DFT results

rev-vdW-DF2 run on O atom transfer from adsorbed CO₂ to the Si-terminated (112) surface of tetragonal WSi₂, leaving CO* (remark: this method missed its lab check) finished: activation barrier from the adsorbed reactant = 0.69 eV, energy of the transition state relative to the gas-phase reactant = -0.29 eV
r²SCAN run on Te-doped InAs (F-43m, 2.8×10²⁰ cm⁻³, 1.56% of As sites substituted), periodic array of neutral dopants, at the undoped r2SCAN+rVV10 lattice, no spin-orbit coupling (remark: the same calculation in HSE06 missed its lab check; the sampled k-points may miss some valleys) finished: Fermi level above the valence band edge = 1.333 eV, rise of the absorption edge = 1.294 eV, optical effective mass of the electrons = 0.233 m_e, unscreened plasma energy = 1.28 eV
rev-vdW-DF2 run on Al(dmap)Cl adsorbed on Al/Ni-terminated NiAl(110), dmap: 1-dimethylamino-2-propoxide finished: shortest bond from adsorbate Al to surface Ni = 2.31 Å, shortest bond from adsorbate Al to surface Al = 2.86 Å, shortest bond from adsorbate O to surface Al = 1.94 Å, longest C-C bond length within the adsorbate = 1.53 Å, Al-O bond length within the adsorbate = 1.84 Å, C-O bond length within the adsorbate = 1.44 Å
r2SCAN+rVV10 run on isolated slab with 16 metal-atom layers built from bulk ferroelectric Pca21 HfO₂ in the (101) orientation, polar axis c, bare, faces named by its polarization as cut (remark: this method missed its lab check; the film left that phase as it relaxed, and what it became depends on the search; the phase may yet survive in DFT; a lower form may have been missed) finished: change from the bulk in the spacing between cation layers 7 and 8 (counted from the polarization's positive face) = -9.0 %, change from the bulk in the spacing between cation layers 8 and 9 (counted from the polarization's positive face) = 11.3 %, change from the bulk in the spacing between cation layers 9 and 10 (counted from the polarization's positive face) = -12.3 %, change from the bulk in the spacing between cation layers 10 and 11 (counted from the polarization's positive face) = 12.8 %, change from the bulk in the spacing between cation layers 11 and 12 (counted from the polarization's positive face) = -13.8 %, change from the bulk in the spacing between cation layers 12 and 13 (counted from the polarization's positive face) = 14.7 %
r2SCAN+rVV10 run on polar orthorhombic ZrO₂ with Si substituting for 6.25% of the cations, stress-free, one quasi-random Zr30Si2O64 cell finished: mean Bader charge of Si = 3.30 e, mean Bader charge of Zr = 2.69 e, mean Bader charge of O = -1.36 e
PBEsol run on α-cristobalite SiO2(101) with 4.9 single silanols per nm², band of the antisymmetric C-H stretch of CH3 bonded to Si (2 modes per cell) at the reacting site after the step O-H* + SiMe2(NMe2)2 → O-SiMe(NMe2)2* + CH4, 1.6 nm² cell (remark: the product may have lower forms) finished: mean length of the stretching bonds = 1.104 Å
r²SCAN run on fcc Rh(111) junction with an O areal density of 7.1 × 10¹⁸ m⁻² between the two Rh leads, listed from the bottom up, close-packed rows parallel, the two leads aligned (remark: an idealized interface; a lower structure may exist) finished: net Bader charge per area of the O = -5.6 e/nm²
HSE06 on r2SCAN geometries run on amorphous InGaZnO4 of low density (4.75 g/cm³), In atom (bonded to 5 O and 1 H; to 6 O without the defect; 2.40 Å from the defect) at interstitial H (charge -1; as H on metal; nearest metals Ga at 1.7 Å, In at 2.0 Å, In at 2.4 Å, In at 3.2 Å and Ga at 3.4 Å) (remark: such values missed their lab check, which had only other elements; a learned potential made the glass; usually not the lowest form at this charge) finished: quadrupole coupling C_Q of ¹¹⁵In = 346 MHz
r2SCAN+rVV10 on r2SCAN geometries run on initially adsorbate-free TiN(100) slab with O added at an areal density of 5.6 nm⁻², recoil ejection of O from the surface, kick along the outward normal to the O atom, which has 2 O-Ti bonds to the surface and is outermost, 0.71 nm² cell at 0 K (remark: not checked against measurements) finished: frozen-atom removal energy (to take neutral O far away with every atom frozen) = 8.69 eV
ωB97M-V//ωB97X-D3(BJ) run on gas-phase dissociation SiF3(OMe)⁻ → SiF3 + OCH3⁻ (remark: not checked against measurements; the ion is at best metastable) finished: dissociation energy at 0 K = 3.16 eV
transition-state theory on r2SCAN+rVV10 run on AlN(0001), with NH2 on three in four of the top Al atoms and NH3 on the rest, bis(dimethylamino)dimethylsilane adsorbed, 1.00 nm² cell (remark: not checked against measurements; the polar slab has an unscreened field) finished: Arrhenius activation energy of molecular desorption (250 °C) = 0.50 eV, log10 of the prefactor of molecular desorption in s⁻¹ (250 °C) = 17.7, log10 of the rate constant of molecular desorption in s⁻¹ (150 °C) = 11.7, log10 of the rate constant of molecular desorption in s⁻¹ (250 °C) = 12.9
a collision-limit estimate on ωB97M-V//PBE0-D3(BJ) with Lindemann falloff run on gas-phase reaction IrCl(CO)3 → Ir(CO)3 + Cl (remark: not checked against measurements) finished: log10 of an upper bound on the rate constant in s⁻¹ (300 °C, in 100 Pa of N2) = -18.5
CCSD(T)//ωB97X-D3(BJ) run on the gas-phase dissociative electron attachment e⁻ + ZrCl3Br → ZrCl2Br + Cl⁻ (remark: not checked against measurements) finished: thermochemical threshold energy at 0 K = 1.36 eV
r2SCAN+SOC run on NiSbS (P213), r2SCAN structure finished: product ρλ of resistivity and mean free path (constant mean free path) = 28.8 ×10⁻¹⁶ Ω m²
DD-PBE0 run on one added water molecule (whole or as two hydroxyls) in amorphous In-Zn oxide (In:Zn = 2:1), at a site beside a void where it rests at charge 0 as two hydroxyls, with O bonded to Zn at 1.99 Å, In at 2.29 Å, In at 2.33 Å, and O bonded to Zn at 1.94 Å, Zn at 2.06 Å, In at 2.37 Å (remark: a learned potential made the glass; not checked against measurements, and a related check on crystals missed; one site in one model; includes a lasting rearrangement of the glass) finished: energy as two hydroxyls less that as the whole molecule = -0.84 eV
rev-vdW-DF2 run on reaction Ta((CH3)3CN)(N(CH3)2)* → Ta(N(CH3)2)* + (CH3)3CN* on N-terminated ε-TaN(10-11) (remark: this method missed its lab check; the saddle has no imaginary mode on a rigid slab) finished: activation barrier from the adsorbed reactant = 0.99 eV